Computed values

Q: What does ωB97X-D3(BJ) give for gaseous Mo((CH3)3CN)2(N(CH3)2)(HCOO)?
A: The μ<sub>tot</sub> is 2.83 D.